Relaxed structures from a DFT study of an O vacancy near the interface of SiO2 on Si(001) (model 3)

They can include metastable forms and reference structures, such as a clean host or a free molecule. Learned potentials proposed many of the starting structures, and made any amorphous part.

A reaction's end (H7O68Si133, net moment 1 μB), relaxed in r2SCAN:
208
Lattice="10.8886 0 0 0 10.8886 0 0.5359 0.1607 30.0152" pbc="T T T"
O 2.794 8.162 0.104
O 8.292 2.674 0.214
Si 4.395 4.076 0.592
Si 1.631 7.074 0.556
Si 3.926 9.278 0.573
Si 1.277 1.263 0.688
Si 7.229 1.516 0.725
Si 9.125 9.076 0.738
Si 9.4 3.755 0.793
Si 7.441 7.35 0.759
Si 2.807 5.386 1.806
Si 0.085 8.181 1.947
Si 5.561 8.186 1.922
Si 2.831 10.896 1.93
Si 5.667 2.738 2.021
Si 8.31 5.491 1.96
Si 10.919 2.606 2.136
Si 8.283 10.823 2.082
Si 4.206 6.737 3.239
Si 4.219 1.36 3.306
Si 1.48 4.068 3.295
Si 1.456 9.546 3.321
Si 6.97 4.131 3.382
Si 9.709 6.767 3.364
Si 6.827 9.543 3.396
Si 9.623 1.254 3.493
Si 2.848 8.134 4.623
Si 2.849 2.719 4.673
Si 8.289 2.719 4.75
Si 0.163 5.414 4.726
Si 5.549 5.446 4.706
Si 8.275 8.148 4.68
Si 0.143 10.832 4.792
Si 5.526 10.912 4.756
Si 1.5 1.358 6.082
Si 6.914 1.375 6.107
Si 4.204 4.075 6.068
Si 9.68 4.058 6.094
Si 1.519 6.798 6.062
Si 6.925 6.801 6.074
Si 4.172 9.498 6.059
Si 9.631 9.481 6.099
Si 2.864 5.443 7.448
Si 8.299 5.428 7.429
Si 0.132 8.133 7.435
Si 5.561 8.169 7.437
Si 2.838 10.87 7.44
Si 0.141 2.701 7.465
Si 5.563 2.735 7.455
Si 8.289 10.884 7.452
Si 9.656 1.347 8.837
Si 4.202 1.359 8.789
Si 1.509 4.067 8.813
Si 6.946 4.082 8.82
Si 4.224 6.804 8.831
Si 9.67 6.772 8.799
Si 1.474 9.512 8.808
Si 6.915 9.535 8.813
Si 8.294 8.142 10.132
Si 2.878 2.716 10.181
Si 8.296 2.721 10.205
Si 5.603 5.444 10.192
Si 11.033 5.415 10.168
Si 2.848 8.175 10.187
Si 5.552 10.921 10.165
Si 11.022 10.866 10.194
Si 1.526 1.345 11.537
Si 1.51 6.763 11.536
Si 9.629 9.483 11.514
Si 4.2 9.578 11.542
Si 6.883 1.387 11.564
Si 4.253 4.075 11.56
Si 9.685 4.081 11.564
Si 6.97 6.809 11.555
Si 5.593 8.222 12.847
Si 8.218 10.832 12.835
Si 11.073 2.706 12.885
Si 2.924 5.447 12.918
Si 8.336 5.451 12.946
Si 10.973 8.081 12.856
Si 5.575 2.763 13.017
Si 2.865 10.919 12.975
Si 9.607 1.306 14.086
Si 4.303 6.887 14.242
Si 1.448 9.427 14.158
Si 1.582 4.053 14.259
Si 6.895 9.523 14.304
Si 4.218 1.398 14.426
Si 6.983 4.159 14.375
Si 9.678 6.789 14.365
Si 10.902 10.754 15.408
Si 8.394 2.67 15.555
Si 11.12 5.386 15.628
Si 2.832 8.168 15.56
Si 5.799 5.769 15.701
Si 8.285 8.196 15.689
Si 5.59 10.893 15.749
Si 3.072 2.978 15.796
O 1.083 0.906 16.095
Si 10.12 3.644 16.818
Si 4.251 4.636 16.911
Si 1.81 6.557 16.934
Si 9.43 9.771 16.944
Si 7.289 1.167 16.979
Si 4.016 9.594 16.968
Si 0.84 2.005 17.262
O 2.354 2.608 17.284
Si 6.959 7.136 17.334
O 3.041 5.612 17.473
O 8.373 10.92 17.482
H 3.096 10.527 17.68
O 5.066 4.032 18.187
H 9.695 4.032 18.176
O 1.097 7.209 18.248
O 6.818 2.042 18.28
O 10.021 9.007 18.272
Si 5.426 8.527 18.474
O 0.339 1.17 18.559
Si 6.359 3.445 18.95
O 7.594 4.504 19.032
Si 10.658 7.706 19.012
O 9.597 6.471 19.076
Si 8.02 6.067 19.279
O 6.004 9.863 19.268
O 4.954 7.508 19.693
Si 10.956 1.28 20.147
O 5.875 3.16 20.447
O 9.369 1.252 20.52
O 11.114 8.194 20.488
O 0.708 2.683 20.592
Si 5.679 10.473 20.739
O 4.665 0.838 20.761
O 0.731 10.849 20.836
O 7.773 6.37 20.883
O 3.276 3.003 21.043
Si 4.732 2.377 21.265
O 1.653 5.05 21.315
Si 4.704 7.728 21.291
O 7.063 0.114 21.352
Si 10.952 9.495 21.437
Si 1.791 3.428 21.522
Si 8.621 0.32 21.625
O 3.166 7.316 21.58
O 4.99 9.292 21.615
O 9.358 9.764 21.621
Si 2.376 6.109 22.305
O 5.676 6.86 22.258
Si 7.16 6.187 22.404
H 9.806 5.007 22.54
O 5.223 2.529 22.804
O 7 4.592 22.753
O 0.742 9.19 22.867
O 1.431 2.942 23.018
O 8.763 1 23.076
O 3.476 5.216 23.096
O 1.342 6.692 23.394
Si 6.203 3.5 23.66
H 1.887 3.314 23.781
O 9.847 7.589 23.927
Si 0.518 7.978 23.917
Si 8.404 7.052 24.415
Si 8.067 1.183 24.516
O 7.195 2.547 24.506
Si 3.881 5.089 24.646
O 5.301 4.339 24.711
O 7.138 10.768 24.855
O 2.693 4.181 25.288
O 3.98 6.555 25.297
O 8.651 5.745 25.387
O 7.788 8.256 25.368
O 1.012 8.422 25.383
O 9.279 1.358 25.573
H 2.584 10.4 25.592
O 5.328 8.83 25.726
Si 6.818 9.49 25.817
O 0.718 2.657 26.166
Si 4.443 7.641 26.405
Si 1.949 9.323 26.36
Si 2.009 3.527 26.602
Si 10.111 2.214 26.656
O 9.293 3.593 26.936
Si 8.922 5.18 26.888
O 3.106 8.349 26.99
O 3.118 2.578 27.296
O 6.939 10.103 27.335
O 5.291 4.104 27.395
O 5.297 6.803 27.516
O 1.03 9.978 27.519
O 1.619 4.74 27.588
O 10.166 6.001 27.569
O 5.377 1.386 27.697
O 7.563 5.409 27.734
O 10.312 1.21 27.921
Si 4.572 2.764 27.978
Si 5.984 5.428 28.054
Si 6.168 0.154 28.422
Si 0.528 5.514 28.495
Si 10.98 10.763 28.574
O 1.319 6.713 29.248
O 9.881 9.728 29.176
O 5.114 10.112 29.237
H 7.699 7.266 29.34
O 7.22 0.853 29.431
O 4.42 3.058 29.567
O 10.822 4.454 29.551
H 2.328 2.355 29.696
O 5.759 5.319 29.665
O 0.941 0.302 29.879

A reaction's end (H7O68Si133, net moment 1 μB), relaxed in r2SCAN:
208
Lattice="10.8886 0 0 0 10.8886 0 0.5359 0.1607 30.0152" pbc="T T T"
O 2.828 8.214 0.184
O 8.349 2.738 0.272
Si 1.3 1.284 0.736
Si 4.383 4.143 0.692
Si 1.677 7.129 0.654
Si 9.156 9.123 0.739
Si 3.934 9.343 0.67
Si 7.257 1.626 0.819
Si 7.468 7.398 0.768
Si 9.481 3.783 0.87
Si 2.813 5.434 1.901
Si 2.835 0.05 2.012
Si 8.348 5.54 1.968
Si 0.095 8.236 1.99
Si 5.592 8.222 1.951
Si 5.68 2.812 2.098
Si 8.304 10.865 2.096
Si 0.059 2.603 2.213
Si 4.234 6.783 3.284
Si 4.239 1.404 3.353
Si 1.49 4.089 3.35
Si 7.004 4.197 3.417
Si 9.724 6.808 3.389
Si 1.458 9.583 3.376
Si 6.852 9.579 3.414
Si 9.629 1.264 3.542
Si 2.863 2.748 4.714
Si 0.161 5.439 4.749
Si 5.569 5.488 4.739
Si 2.857 8.164 4.652
Si 8.284 8.178 4.697
Si 5.54 0.047 4.774
Si 8.295 2.748 4.77
Si 0.143 10.852 4.841
Si 1.506 1.382 6.103
Si 6.919 1.398 6.117
Si 4.219 4.104 6.084
Si 9.683 4.081 6.109
Si 1.524 6.817 6.073
Si 6.936 6.838 6.092
Si 4.18 9.526 6.071
Si 9.631 9.495 6.124
Si 8.295 5.446 7.43
Si 11.018 8.14 7.44
Si 5.559 8.19 7.442
Si 2.839 10.886 7.444
Si 0.14 2.718 7.47
Si 5.561 2.748 7.458
Si 2.863 5.458 7.45
Si 8.284 10.899 7.455
Si 4.197 1.372 8.784
Si 9.652 1.357 8.826
Si 1.507 4.079 8.806
Si 6.942 4.093 8.805
Si 4.22 6.818 8.819
Si 9.664 6.781 8.794
Si 1.47 9.521 8.794
Si 6.909 9.549 8.81
Si 11.016 5.413 10.147
Si 8.281 8.146 10.116
Si 5.54 10.926 10.149
Si 2.865 2.719 10.167
Si 8.284 2.727 10.178
Si 5.589 5.445 10.163
Si 2.833 8.177 10.161
Si 11.012 10.867 10.169
Si 1.506 1.341 11.509
Si 6.875 1.392 11.528
Si 4.242 4.077 11.527
Si 9.668 4.073 11.533
Si 1.49 6.761 11.494
Si 6.954 6.798 11.518
Si 9.62 9.486 11.484
Si 4.179 9.578 11.505
Si 10.953 8.068 12.811
Si 5.56 8.2 12.786
Si 8.212 10.841 12.789
Si 11.04 2.688 12.85
Si 2.886 5.434 12.863
Si 8.31 5.431 12.902
Si 2.837 10.905 12.931
Si 5.559 2.755 12.969
Si 9.586 1.3 14.075
Si 1.42 9.413 14.111
Si 1.548 4.035 14.201
Si 4.244 6.877 14.169
Si 6.876 9.508 14.201
Si 6.962 4.133 14.328
Si 9.658 6.764 14.302
Si 4.194 1.386 14.353
Si 10.875 10.72 15.373
Si 8.364 2.658 15.548
Si 2.798 8.157 15.513
Si 11.091 5.362 15.569
Si 5.72 5.731 15.587
Si 8.252 8.183 15.574
Si 5.568 10.86 15.63
Si 3.035 2.947 15.718
O 1.077 0.816 16.102
Si 10.132 3.603 16.771
Si 4.189 4.603 16.825
Si 7.239 1.089 16.888
Si 1.771 6.536 16.872
Si 4.002 9.608 16.879
Si 9.387 9.717 16.875
Si 6.866 7.119 17.128
Si 0.837 1.962 17.222
O 2.348 2.569 17.218
O 2.995 5.582 17.404
O 8.334 10.865 17.409
H 3.104 10.554 17.6
O 4.966 3.942 18.092
O 6.647 1.872 18.191
H 9.83 3.982 18.164
O 1.046 7.164 18.189
O 9.963 8.946 18.205
Si 5.383 8.512 18.371
O 11.215 1.2 18.554
O 7.573 4.322 18.568
Si 6.293 3.338 18.774
Si 7.935 5.902 18.845
O 9.507 6.379 18.861
Si 10.57 7.615 18.915
O 6.034 9.78 19.216
O 4.758 7.513 19.524
Si 10.946 1.187 20.143
O 5.914 3.158 20.325
O 7.418 6.105 20.359
O 10.971 8.038 20.427
O 9.355 1.155 20.511
O 4.71 0.819 20.655
O 0.729 2.526 20.72
Si 5.669 10.409 20.675
O 0.688 10.685 20.71
O 3.318 2.991 20.943
Si 4.567 7.687 21.133
Si 4.777 2.36 21.157
O 1.62 4.928 21.433
Si 10.898 9.36 21.362
O 7.04 10.899 21.358
O 3.051 7.255 21.499
O 4.889 9.24 21.497
Si 8.604 0.223 21.619
Si 1.855 3.31 21.566
O 9.321 9.66 21.606
Si 7.024 6.041 21.922
O 5.574 6.762 21.999
Si 2.349 6.058 22.337
O 6.97 4.559 22.593
O 5.251 2.504 22.702
H 8.035 6.812 22.652
O 0.743 9.101 22.769
O 8.792 0.899 23.067
O 1.68 2.764 23.074
O 3.522 5.269 23.128
O 1.338 6.661 23.441
Si 6.225 3.481 23.557
H 2.098 3.219 23.812
Si 0.65 8.025 23.968
O 10.002 7.72 24.31
O 7.249 2.55 24.388
Si 8.142 1.207 24.506
O 5.363 4.302 24.655
Si 3.982 5.128 24.662
Si 8.599 7.332 25.002
O 7.269 10.806 24.99
O 2.785 4.254 25.333
O 4.168 6.579 25.336
O 1.378 8.591 25.28
O 9.358 1.494 25.528
O 8.782 5.859 25.694
O 5.624 8.794 25.757
H 2.807 10.616 25.79
O 0.764 2.752 26.144
O 8.215 8.529 26.064
Si 7.001 9.614 26.064
Si 4.643 7.679 26.427
Si 2.178 9.441 26.401
Si 2.029 3.634 26.617
Si 10.192 2.258 26.669
O 3.338 8.452 26.999
O 9.389 3.607 27.097
Si 8.974 5.176 27.146
O 3.07 2.679 27.393
O 5.233 4.213 27.465
O 6.915 10.293 27.523
O 1.597 4.866 27.559
O 5.442 6.871 27.592
O 1.151 9.941 27.555
O 5.322 1.506 27.777
O 10.42 1.183 27.867
O 7.583 5.299 27.945
O 10.136 6.039 27.9
Si 4.522 2.877 28.062
Si 6.003 5.467 28.171
Si 6.104 0.321 28.562
Si 0.602 5.539 28.634
Si 11.077 10.757 28.57
O 9.953 9.749 29.178
O 1.414 6.741 29.338
H 7.704 7.326 29.352
O 5.06 10.261 29.355
O 7.16 1.03 29.542
O 4.393 3.151 29.654
O 11.03 4.41 29.688
H 2.351 2.401 29.774
O 5.727 5.4 29.772
O 1.003 0.325 29.887

A reaction's end (H7O68Si133, net moment 1 μB), relaxed in r2SCAN:
208
Lattice="10.8886 0 0 0 10.8886 0 0.5359 0.1607 30.0152" pbc="T T T"
O 2.789 8.152 0.113
O 8.286 2.669 0.208
Si 4.396 4.085 0.599
Si 1.625 7.067 0.563
Si 3.923 9.264 0.583
Si 1.274 1.265 0.688
Si 7.22 1.517 0.732
Si 9.121 9.083 0.729
Si 9.396 3.752 0.782
Si 7.438 7.352 0.754
Si 2.806 5.388 1.815
Si 0.078 8.185 1.943
Si 5.562 8.182 1.929
Si 2.83 10.897 1.927
Si 5.666 2.746 2.028
Si 8.31 5.492 1.953
Si 10.914 2.608 2.133
Si 8.281 10.824 2.082
Si 4.206 6.737 3.246
Si 4.217 1.362 3.305
Si 1.476 4.066 3.296
Si 1.454 9.547 3.318
Si 6.972 4.137 3.384
Si 9.706 6.769 3.36
Si 6.827 9.543 3.398
Si 9.621 1.256 3.492
Si 2.847 8.137 4.623
Si 2.847 2.719 4.674
Si 8.289 2.722 4.75
Si 0.161 5.418 4.724
Si 5.55 5.447 4.71
Si 8.274 8.148 4.68
Si 5.525 0.026 4.756
Si 0.143 10.834 4.791
Si 1.499 1.359 6.082
Si 6.913 1.377 6.106
Si 4.203 4.075 6.068
Si 9.68 4.061 6.094
Si 1.518 6.8 6.06
Si 6.925 6.804 6.076
Si 4.171 9.502 6.059
Si 9.631 9.483 6.098
Si 2.864 5.445 7.446
Si 8.3 5.43 7.429
Si 0.132 8.136 7.434
Si 5.561 8.172 7.437
Si 2.838 10.873 7.44
Si 8.29 10.886 7.45
Si 0.142 2.704 7.464
Si 5.564 2.737 7.455
Si 9.656 1.349 8.835
Si 4.203 1.362 8.789
Si 1.51 4.07 8.812
Si 6.947 4.084 8.819
Si 4.224 6.807 8.829
Si 9.672 6.775 8.798
Si 1.475 9.514 8.807
Si 6.916 9.538 8.812
Si 8.295 8.145 10.13
Si 2.88 2.72 10.18
Si 8.297 2.724 10.204
Si 5.604 5.448 10.191
Si 11.035 5.419 10.166
Si 2.849 8.178 10.186
Si 5.553 10.924 10.165
Si 11.023 10.869 10.192
Si 1.528 1.348 11.535
Si 1.512 6.766 11.535
Si 9.63 9.486 11.512
Si 4.201 9.581 11.541
Si 6.885 1.39 11.563
Si 4.255 4.078 11.558
Si 9.687 4.084 11.562
Si 6.972 6.812 11.552
Si 5.596 8.225 12.844
Si 8.22 10.836 12.833
Si 11.076 2.709 12.882
Si 2.927 5.451 12.916
Si 8.338 5.455 12.944
Si 10.974 8.084 12.853
Si 5.577 2.768 13.016
Si 2.867 10.923 12.973
Si 9.61 1.309 14.082
Si 4.306 6.89 14.239
Si 1.45 9.431 14.154
Si 1.585 4.056 14.258
Si 6.898 9.527 14.302
Si 4.221 1.402 14.423
Si 6.986 4.164 14.373
Si 9.68 6.793 14.364
Si 10.905 10.759 15.404
Si 8.398 2.675 15.551
Si 11.123 5.39 15.626
Si 2.835 8.171 15.554
Si 5.803 5.775 15.7
Si 8.289 8.202 15.687
Si 5.593 10.899 15.746
Si 3.076 2.983 15.795
O 1.087 0.912 16.089
Si 10.123 3.647 16.816
Si 4.255 4.641 16.91
Si 1.814 6.561 16.93
Si 9.434 9.777 16.942
Si 7.294 1.172 16.975
Si 4.016 9.6 16.961
Si 0.844 2.009 17.258
O 2.358 2.612 17.282
Si 6.962 7.145 17.332
O 3.045 5.616 17.47
O 8.376 10.925 17.48
H 3.096 10.532 17.673
O 5.07 4.039 18.188
H 9.696 4.034 18.174
O 1.102 7.217 18.241
O 6.825 2.052 18.275
O 10.026 9.014 18.271
Si 5.424 8.534 18.467
O 0.343 1.171 18.553
Si 6.366 3.454 18.946
O 7.598 4.516 19.031
Si 10.664 7.712 19.007
O 9.603 6.477 19.067
Si 8.025 6.079 19.275
O 5.996 9.872 19.263
O 4.952 7.514 19.686
Si 10.963 1.279 20.141
O 5.888 3.166 20.445
O 9.376 1.249 20.514
O 11.122 8.194 20.484
O 0.717 2.681 20.587
Si 5.679 10.477 20.737
O 4.674 0.848 20.771
O 0.74 10.848 20.829
O 7.785 6.389 20.88
O 3.287 3.015 21.033
Si 4.742 2.39 21.265
O 1.651 5.048 21.317
Si 4.699 7.732 21.283
O 7.07 10.993 21.345
Si 10.962 9.495 21.434
Si 1.799 3.427 21.517
Si 8.627 0.316 21.618
O 3.164 7.316 21.573
O 4.985 9.296 21.609
O 9.368 9.763 21.619
O 5.674 6.865 22.248
Si 2.379 6.107 22.303
Si 7.162 6.207 22.397
O 7.027 4.61 22.744
O 5.232 2.555 22.803
O 0.755 9.19 22.862
O 1.449 2.93 23.012
O 8.764 0.998 23.068
O 3.484 5.217 23.09
O 1.349 6.691 23.395
Si 6.223 3.523 23.651
H 1.913 3.293 23.773
O 9.854 7.591 23.911
Si 0.526 7.979 23.912
Si 8.406 7.077 24.409
Si 8.075 1.195 24.508
O 7.215 2.567 24.491
Si 3.897 5.098 24.638
O 5.33 4.37 24.704
O 7.135 10.792 24.861
O 2.725 4.176 25.286
O 3.98 6.568 25.283
O 8.652 5.773 25.384
O 7.801 8.285 25.36
O 1.015 8.424 25.38
O 9.302 1.369 25.547
H 2.589 10.4 25.592
O 5.336 8.834 25.728
Si 6.82 9.508 25.818
O 0.743 2.644 26.127
Si 4.448 7.642 26.401
Si 1.954 9.323 26.358
Si 10.137 2.222 26.63
Si 2.009 3.536 26.588
O 9.364 3.63 26.901
Si 8.93 5.201 26.879
O 3.112 8.349 26.989
H 7.47 2.307 27.297
O 3.09 2.59 27.323
O 6.935 10.116 27.337
O 5.278 4.084 27.401
O 1.584 4.758 27.548
O 5.3 6.788 27.501
O 1.032 9.976 27.517
O 10.146 6.039 27.589
O 5.302 1.349 27.733
O 7.559 5.377 27.72
O 10.328 1.222 27.902
Si 4.545 2.757 28
Si 5.981 5.411 28.046
Si 6.148 11.029 28.435
Si 0.516 5.521 28.489
Si 10.983 10.772 28.565
O 9.876 9.744 29.169
O 5.117 10.067 29.239
O 1.322 6.703 29.252
H 7.688 7.266 29.336
O 7.185 0.845 29.456
O 10.818 4.448 29.538
O 4.408 3.064 29.587
H 2.321 2.365 29.701
O 5.76 5.316 29.659
O 0.941 0.307 29.872

A reaction's end (H7O68Si133, net moment 1 μB), relaxed in r2SCAN:
208
Lattice="10.8886 0 0 0 10.8886 0 0.5359 0.1607 30.0152" pbc="T T T"
O 2.827 8.215 0.181
O 8.347 2.741 0.271
Si 1.3 1.289 0.734
Si 4.381 4.144 0.689
Si 1.675 7.131 0.652
Si 9.156 9.128 0.737
Si 3.934 9.344 0.666
Si 7.256 1.629 0.82
Si 7.468 7.403 0.766
Si 9.479 3.786 0.869
Si 2.811 5.435 1.898
Si 2.835 0.053 2.008
Si 8.347 5.544 1.967
Si 0.095 8.24 1.988
Si 5.591 8.224 1.95
Si 5.68 2.816 2.098
Si 8.303 10.868 2.096
Si 0.057 2.606 2.211
Si 1.489 4.091 3.349
Si 4.233 6.784 3.282
Si 4.238 1.407 3.352
Si 7.004 4.201 3.417
Si 9.724 6.811 3.387
Si 1.459 9.587 3.374
Si 6.851 9.581 3.412
Si 9.629 1.267 3.541
Si 2.857 8.166 4.65
Si 2.862 2.75 4.712
Si 0.16 5.442 4.748
Si 5.568 5.49 4.738
Si 8.284 8.181 4.696
Si 5.54 0.05 4.772
Si 8.295 2.751 4.769
Si 0.144 10.854 4.839
Si 1.506 1.385 6.102
Si 6.919 1.4 6.116
Si 4.218 4.106 6.083
Si 9.682 4.084 6.108
Si 1.524 6.82 6.071
Si 6.935 6.84 6.091
Si 4.18 9.528 6.069
Si 9.631 9.498 6.122
Si 8.295 5.448 7.428
Si 2.863 5.46 7.449
Si 11.018 8.143 7.439
Si 5.559 8.193 7.441
Si 2.839 10.888 7.443
Si 0.14 2.72 7.469
Si 5.561 2.75 7.457
Si 8.284 10.901 7.454
Si 4.198 1.374 8.783
Si 9.652 1.359 8.825
Si 1.507 4.081 8.805
Si 6.942 4.095 8.804
Si 4.22 6.82 8.817
Si 9.664 6.783 8.792
Si 1.47 9.523 8.793
Si 6.909 9.551 8.808
Si 11.016 5.415 10.146
Si 8.281 8.148 10.114
Si 5.54 10.928 10.148
Si 2.865 2.72 10.166
Si 8.284 2.729 10.177
Si 5.589 5.447 10.163
Si 2.833 8.179 10.161
Si 11.012 10.869 10.168
Si 1.507 1.344 11.508
Si 6.875 1.394 11.527
Si 4.242 4.079 11.526
Si 9.669 4.074 11.532
Si 1.491 6.762 11.494
Si 6.955 6.8 11.517
Si 9.621 9.488 11.482
Si 4.18 9.579 11.504
Si 10.954 8.069 12.81
Si 5.561 8.202 12.785
Si 8.213 10.843 12.788
Si 11.042 2.691 12.85
Si 2.886 5.435 12.863
Si 8.311 5.433 12.901
Si 2.837 10.907 12.931
Si 5.559 2.756 12.968
Si 9.587 1.301 14.073
Si 1.421 9.414 14.11
Si 1.549 4.037 14.203
Si 4.245 6.878 14.167
Si 6.878 9.511 14.2
Si 6.963 4.133 14.326
Si 9.658 6.765 14.302
Si 4.195 1.387 14.353
Si 10.875 10.721 15.372
Si 8.365 2.659 15.545
Si 2.8 8.158 15.511
Si 11.091 5.364 15.571
Si 5.721 5.731 15.584
Si 8.252 8.185 15.573
Si 5.569 10.862 15.63
Si 3.035 2.948 15.72
O 1.077 0.819 16.099
Si 10.132 3.604 16.771
Si 4.192 4.605 16.826
Si 7.241 1.091 16.887
Si 1.773 6.539 16.872
Si 4.004 9.608 16.877
Si 9.388 9.719 16.875
Si 6.869 7.116 17.126
Si 0.837 1.962 17.222
O 2.348 2.57 17.219
O 2.997 5.584 17.402
O 8.334 10.868 17.409
H 3.106 10.552 17.599
O 4.971 3.95 18.094
O 6.651 1.878 18.188
H 9.822 3.98 18.163
O 1.052 7.171 18.188
O 9.964 8.949 18.205
Si 5.381 8.506 18.369
O 11.216 1.194 18.552
O 7.574 4.327 18.597
Si 6.293 3.339 18.781
Si 7.941 5.91 18.848
O 9.515 6.378 18.854
Si 10.574 7.618 18.914
O 6.032 9.773 19.218
O 4.746 7.508 19.517
Si 10.942 1.182 20.141
O 5.902 3.142 20.326
O 7.425 6.151 20.36
O 10.973 8.038 20.428
O 9.35 1.147 20.505
O 4.702 0.801 20.663
O 0.719 2.523 20.718
Si 5.668 10.395 20.679
O 0.686 10.684 20.715
O 3.308 2.973 20.949
Si 4.562 7.671 21.128
Si 4.768 2.344 21.162
O 1.616 4.924 21.417
Si 10.896 9.358 21.365
O 7.037 10.893 21.36
O 3.041 7.253 21.497
O 4.899 9.219 21.502
Si 8.601 0.219 21.617
Si 1.845 3.306 21.563
O 9.32 9.658 21.61
Si 7.038 6.043 21.933
O 5.554 6.722 21.987
Si 2.338 6.052 22.328
O 6.975 4.533 22.568
O 5.244 2.49 22.706
O 0.738 9.097 22.775
O 8.789 0.902 23.062
O 1.66 2.773 23.075
O 3.505 5.26 23.124
O 1.319 6.648 23.43
Si 6.224 3.473 23.549
H 2.087 3.225 23.809
H 7.491 7.231 24.039
Si 0.618 8.004 23.956
O 9.956 7.696 24.241
O 7.243 2.546 24.392
Si 8.144 1.208 24.503
O 5.367 4.31 24.641
Si 3.983 5.129 24.652
Si 8.593 7.331 25.005
O 7.276 10.803 24.991
O 2.793 4.258 25.339
O 4.175 6.585 25.316
O 1.308 8.545 25.302
O 9.363 1.497 25.522
O 8.759 5.87 25.7
H 2.756 10.579 25.722
O 5.631 8.796 25.763
O 0.766 2.759 26.144
O 8.222 8.53 26.052
Si 7.009 9.615 26.067
Si 4.639 7.681 26.417
Si 2.145 9.419 26.379
Si 2.033 3.637 26.619
Si 10.192 2.264 26.664
O 3.324 8.45 26.972
O 9.385 3.613 27.086
Si 8.97 5.181 27.145
O 3.072 2.676 27.393
O 5.237 4.209 27.461
O 1.149 9.947 27.548
O 6.927 10.293 27.526
O 1.603 4.867 27.563
O 5.431 6.867 27.584
O 5.324 1.502 27.772
O 10.419 1.189 27.863
O 7.582 5.304 27.95
O 10.139 6.041 27.889
Si 4.526 2.873 28.059
Si 5.999 5.468 28.168
Si 6.107 0.319 28.561
Si 0.602 5.542 28.631
Si 11.077 10.763 28.565
O 9.954 9.755 29.176
O 1.41 6.746 29.336
H 7.704 7.33 29.351
O 5.062 10.257 29.35
O 7.157 1.032 29.543
O 4.399 3.148 29.651
O 11.025 4.415 29.684
H 2.352 2.412 29.776
O 5.719 5.404 29.768
O 1.008 0.331 29.878
